Calculated properties

compound, symmetry, system, functional, remark, result
amorphous gallium zinc oxide with an atomic Ga:Zn ratio of 5:1, -, "Ga atom (bonded to 4 O; to 5 O without the defect; 3.90 Å from the defect) at an O vacancy with one H 2.1 Å away (charge -1; as H on metal; the missing O was bonded to 3 Ga; the metals nearest to the vacant site are Ga at 1.5 Å, Ga at 1.6 Å, Ga at 2.1 Å, Ga at 3.2 Å and Zn at 3.3 Å)", r2SCAN, "such values missed their lab check; a learned potential made the glass; metals trap two of the electrons; the sign means little, as η is near 1", ⁷¹Ga quadrupole coupling constant (C_Q) -18.4 MHz; ηQ 0.95
O at the Σ9 symmetric tilt GB in fcc Ir with boundary plane (221) and tilt axis [1-10], -, "sitting substitutionally on Ir positions, solute excess counted as 1.13 solute atoms per nm²", PBEsol + SOC + Landauer transport, the same calculation in r2SCAN missed its lab check on pure metals' clean boundaries; may not be converged, solute contribution to the specific grain boundary resistance 0.036 fΩ m²; area-specific resistance 0.708 fΩ m²; mean electron reflection probability 57.0 %; G/A (Landauer) 0.8049 ×10¹⁵ S/m²
germanium dangling bond back-bonded to three germanium atoms near the interface of GeO2 with Ge(111), -, "1.0 Å into the Ge from interface 1, total charge 0, reaction: Ge• + H2 → Ge-H + H", r2SCAN, "one path at one site in one model; the released atom ends up bonded, not free; may include a change elsewhere in the stack; the reactants have a lower arrangement; not checked against measurements", EIS relative to neutral DB + H2(g) 0.42 eV
short-circuited Pt(111)/wurtzite Al0.67Sc0.33N(0001)/Pt(111) capacitor, -, "8 cation planes thick, ordered alloy with zigzag chains of the rarer cation, fcc Pt strained to fit the film, abrupt single-domain model, with Mo in place of the metal of the electrode's first plane at its top interface, polarized toward the top interface, at the interface that the polarization points away from", r²SCAN+rVV10, not checked against measurements; an electrode reconstructed, "areal density of Al(film)–Pt(electrode) contacts 21.7 per nm²; minimum d(Al–Pt) across the interface (film Al, electrode Pt) 3.01 Å; mean interfacial bond length between film Al and electrode Pt 3.04 Å"
monoclinic ZrO2, P21/c, "N on O's site, on the O site with 3 Zr neighbours at a mean 2.09 Å, net spin 0 μB at charge +3 and 1 μB at charge +2, in a metastable form at charge +2", HSE06, one charge is never the lowest (negative U); the spin is unsure; a lower electronic state was found; from an extrapolated curve; such values missed their lab check, "Franck–Condon shift dFC in charge state +2, from the geometry of charge state +3 4.16 eV"
AlN, -, "Li-Y pair (Li_Al–Y_Al), charge -2, atom: N with 2 Al at 1.78 Å, 1 Li at 2.03 Å and 1 Y at 2.08 Å, 2.0 Å from the defect", HSE06 ΔSCF on r²SCAN geometries, such values missed their lab check, N 1s core-level shift (CLS) referenced to the ideal bulk crystal -2.65 eV
F_O in amorphous In-Ga-Zn-O (In:Ga:Zn = 1:2:1), -, "at an O site with original Ga–O bond lengths of 1.82, 1.85 and 2.09 Å", HSE06 (relaxed in HSE06), a learned potential made the glass; not checked against measurements; one site in one model, "Fermi level, counted upwards from the conduction band minimum, at which the ion takes two electrons and parts into a neutral O vacancy and a distant ion (charge +1) 0.25 eV"
one V atom on free-standing monolayer 1H-MoTe2 with O in place of one Te of the upper face, -, where it lands from below, r²SCAN+rVV10, this method missed its lab check, "z − z_mid, with z_mid the mid-plane of the sheet -3.16 Å"
cubic Ru, "Fm-3m, No. 225", "(100) biaxial tension, equal in-plane strains, zero out-of-plane normal stress", RPBE, not checked against measurements; in r2SCAN an instability sets in before the peak, theoretical strength σth under biaxial loading (first maximum of true stress vs. strain) 31.2 GPa; biaxial ε_eng at σ_peak 11.4 %
amorphous 2:1:3 indium-gallium-zinc oxide, -, "O atom (neighbours Ga at 1.84 Å (which has 4 O), In at 2.01 Å (4 O), In at 2.31 Å (6 O)), undefected host, quenched structure no. 6", r2SCAN, not checked against measurements; a learned potential made the glass, "O 1s binding energy shift without final-state effects, relative to the O average in the defect-free film 0.07 eV"
defect complex of C_O and H near the interface of amorphous HfO2 on amorphous InGa3Zn2O8, -, "in the amorphous HfO2, 0.1 Å away from interface 1", HISS, one site in one model; includes a wider rearrangement of the stack; its depth differs with its charge; the passivant doesn't stay bonded at the defect; not checked against measurements, energy required to remove the H atom to a free neutral atom at fixed defect charge +3 3.38 eV
CF4 adsorbed on α-cristobalite SiO2(101) with 4.9 F per nm², -, "coverage 0.61 per nm², intact", rev-vdW-DF2//r²SCAN+rVV10, not checked against measurements, "adsorption energy, defined as E(adsorbate/surface) − E(surface) − E(free adsorbate) -0.16 eV"
amorphous indium gallium oxide with an atomic In:Ga ratio of 2:1, -, "O atom (bonded to 4 In at 2.13 to 2.23 Å), undefected host, quenched structure no. 7", r2SCAN, such values missed their lab check; a learned potential made the glass, ¹⁷O quadrupolar coupling constant C_Q -2.47 MHz; ηQ 0.57
wurtzite GaN with 16.7% Be and 16.7% Ti on the cation sublattice, -, "σ = 0, Ga32Be8Ti8N48 SQS (one configuration), lowest path found for P reversal of 48 f.u., no constraint on the path", LDA, not checked against measurements, ferroelectric switching barrier 96.1 meV per formula unit
amorphous Si3N4 functionalized with NH2 (4.3/nm²) and NH (4.3/nm²), -, "etch step (*N)2Si(OH)2 + H2O(g) + H2O(g) → (*N)Si(OH)3 + *NH + H2O(g) (H2O breaking the Si-N back bond, with a second H2O as the proton's relay; once the site has reacted with 1 H2O), reacting Si: initial d(Si-O) = 1.65, 1.66 Å, d(Si-N) = 1.74, 1.74 Å, 1.74 Å bond broken, 1.16 nm² supercell", RPBE//r²SCAN+rVV10, "not checked against measurements; its edge-sharing tetrahedra may be unusually reactive; one patch of a glass that a learned potential made; one site of one small amorphous model; the surface is metastable, as it has a lower form", reaction energy from separated reactants to separated products 0.15 eV; E(adsorbed products) − E(separated reactants) 0.13 eV
reaction Al(N(CH3)2)2(Cp)* → Al(N(CH3)2)2* + (Cp)* on Al/Cu-terminated θ-CuAl2(101), -, -, rev-vdW-DF2, this method missed its lab check; the saddle has no imaginary mode on a rigid slab, "transition-state level on the energy profile, with the gas-phase reactant as zero -2.04 eV"
In_ad on free-standing ML GaSe, -, -, r²SCAN+rVV10, not checked against measurements, binding energy of the free neutral atom to the sheet (positive if bound) 0.83 eV
Rh interstitial in a-Ga2O3, -, "charge state -1, EF at midgap, averaged over the lowest-energy site of each cell", DD-PBE0 on r²SCAN geometries, not checked against measurements; a learned potential made the glass; charge or spin leaves the guest in some cells; an electronic state is unsure; this method may prefer other sites, E_sol vs. isolated Rh atom -0.27 eV
the reaction MoCp(CO)2(NO)* → Mo(CO)2(NO)* + (Cp)* on Mo(110) precovered with 4.6 NH per nm², -, 1.75 nm² cell, harmonic transition-state theory on rev-vdW-DF2, "this method missed its lab check on clean surfaces' barriers; the barrier may be far too high, as the path may not begin at the reactant's lowest pose; DFT didn't follow the whole path; may be too fast, as any rise to the separated fragments isn't counted", decadic logarithm of the reactive sticking coefficient at 300 °C in the absence of blocking by the layer 0.0
RuAl(110) surface carrying 1.0 F atoms per nm² on its terrace, -, "etch step *Ru + *F → RuF(g) (the Ru is an adatom, and takes F from the terrace), surface unit cell of 1.00 nm²", r²SCAN+rVV10, not checked against measurements; its electronic state is in doubt; r2SCAN+rVV10's magnetism here may be an artefact; the open-shell product is less sure, "overall energy barrier, desorption included (largest energy rise from any state to any later state) 5.61 eV"
trigonal Al3Ni2, "P-3m1, No. 164", "vacancy-assisted Sc migration, Al-site substitutional–vacancy pair, vacancy also on the Al site", PBEsol on r²SCAN geometries, the same calculation in r2SCAN missed its lab check; an upper bound, extrinsic diffusion activation energy (fixed vacancy concentration) 0.49 eV
lone Ru adatom on stepped Au(111) at the B step (triangular microfacet), -, -, transition-state theory on PBEsol with r²SCAN+rVV10's prefactor, "the same calculation in r2SCAN+rVV10 missed its lab check on barriers; the adatom is metastable, as it's lower once it enters or rearranges the surface", per-path rate constant for adatom hopping on the terrace at 25 °C 2.6e+10 s⁻¹; per-path rate constant for adatom hopping on the terrace at 100 °C 6.4e+10 s⁻¹
6-cation-layer rutile (P42/mnm) TiO2(110) slab in vacuum, -, "(2×1) surface supercell, unpassivated, 2 Dy_Ti + 1 V_O per 38 Å², dopants in the central layers", r²SCAN+rVV10, not checked against measurements, ⟨ECoN⟩ of Dy 6.7; average Dy bond length 2.301 Å; mean Bader charge qB of dysprosium 2.12 e; smallest dysprosium–dysprosium spacing 4.04 Å; closest Dy-to-O-vacancy distance 1.39 Å; avg. bond-vector change (far from dopants) 0.02 Å
clean platinum (111) surface, -, "ordered monolayer of the alcohol C4H10O (R-OH → RO* + ½ H2, R = butyl), packing density 3.75 molecules/nm², 1 per supercell", rev-vdW-DF2, -, N_gauche in the tails 0 per cell; mean number of surface anchoring bonds 1 per molecule; d(O_mol–Pt_surf) 2.01 Å